DFT results

crystal	system	theory	remark	hafnium 4f7/2 core-electron binding energy shift (ΔCEBE) from the same level in the substrate [eV]
monoclinic HfO₂(1̄11) fluorinated to 18.3 F atoms/nm²	surface Hf atom (bonded to 4 F and 4 O; 2.2 Å below the adsorbate-free surface's top heavy atom) beside intact adsorbed CF3COOH, coverage = 0.76/nm2	PBEsol ΔSCF on r2SCAN+rVV10 geometries	its lab check passed, but had no case like this; the surface is metastable, as it has a lower form; a bond of the surface opens; less sure for a transition metal in a compound	0.91